Ag3CdTi4Zr4 (space group No. 107) by SevenNet-l3i5 (machine-learned potential) → elastic constant C44 39.80 GPa, ν_VRH 0.375, polycrystalline longitudinal elastic wave velocity vl 4.508 km/s, aggregate shear-wave velocity VS 2.018 km/s, θD from the mean sound velocity 251.2 K
SnCo2Fe (space group No. 123) by SevenNet-0 (machine-learned potential) (remark: doubtful: it relaxed to a cell whose proportions differ from the given one's by over 8%) → elastic constant C44 72.93 GPa, ν_VRH 0.349, polycrystalline longitudinal elastic wave velocity vl 5.198 km/s, aggregate shear-wave velocity VS 2.506 km/s, θD from the mean sound velocity 354.4 K
Cd2Ag2ScLaAs4 (space group No. 156) by PET-OMAD-S (machine-learned potential) → elastic constant C44 15.22 GPa, ν_VRH 0.359, polycrystalline longitudinal elastic wave velocity vl 3.849 km/s, aggregate shear-wave velocity VS 1.803 km/s, θD from the mean sound velocity 216.1 K
In3WV4 (space group No. 123) by MACE-MPA-0 (machine-learned potential) → elastic constant C44 68.90 GPa, ν_VRH 0.317, polycrystalline longitudinal elastic wave velocity vl 4.489 km/s, aggregate shear-wave velocity VS 2.326 km/s, θD from the mean sound velocity 299.3 K
SnCd3Pb2S6 (space group No. 156) by PET-OMAD-S (machine-learned potential) → elastic constant C44 35.96 GPa, ν_VRH 0.317, polycrystalline longitudinal elastic wave velocity vl 3.899 km/s, aggregate shear-wave velocity VS 2.019 km/s, θD from the mean sound velocity 239.4 K
Li2Nb2SeTe3 (space group P3m1), at 4 GPa by CHGNet 0.3.0 (machine-learned potential) → elastic constant C44 35.75 GPa, ν_VRH 0.319, polycrystalline longitudinal elastic wave velocity vl 3.670 km/s, aggregate shear-wave velocity VS 1.893 km/s, θD from the mean sound velocity 232.0 K
Pt6MoCr (space group No. 187) by MACE-MPA-0 (machine-learned potential) → elastic constant C44 65.75 GPa, ν_VRH 0.331, polycrystalline longitudinal elastic wave velocity vl 4.473 km/s, aggregate shear-wave velocity VS 2.250 km/s, θD from the mean sound velocity 303.7 K
CrPbLi2O4 (space group No. 121) by SevenNet-l3i5 (machine-learned potential) (remark: doubtful: the cell is unstable against strain in DFT) → elastic constant C44 21.19 GPa, ν_VRH 0.342, polycrystalline longitudinal elastic wave velocity vl 4.063 km/s, aggregate shear-wave velocity VS 1.992 km/s, θD from the mean sound velocity 286.6 K